[B3LYP] perovskite KMgF3, neutral lithium interstitial defect (Li_i), 40-atom supercell (remark: doubtful): M_tot per cell = 0.484 Bohr magnetons, largest single-site spin moment (m_max) = 0.007 Bohr magnetons
[DFT (PBEsol)] trigonal InAlN2 [P3m1, no. 156], neutral missing aluminum atom (VAl), 36-atom supercell (remark: doubtful: the moment doesn't fit the electron count, so bands are partly filled on this k-mesh): M_tot per cell = 2.867 Bohr magnetons, largest single-site spin moment (m_max) = 0.457 Bohr magnetons